Computed values

Formula; System; Functional; Remark; net per-cycle Rh growth at 100 °C [atoms/nm²]
thermal ALD of Rh on Rh(111) from Rh(Me-amd)(CO)2, then AlH3(N(CH3)3); doses: 10 Pa for 2 s then 100 Pa for 10 s, with 5 s purges, Me-amd: N,N'-dimethylacetamidinate; a mean-field microkinetic model on r2SCAN+rVV10//rev-vdW-DF2 (worse than guessing on published processes); "this model missed its lab check; the model has no sink for the precursor's carbon, so any that stays limits growth; the slab's lower magnetic state isn't used; no growth of Rh, with solid Al2O3 favoured; that may be false, as this functional puts deposition too far uphill; not yet steady"; 0.0067